With DFT (r2SCAN), we obtain for Ag₇Cu₃ in P4mm a volume of 16 Å^3/atom.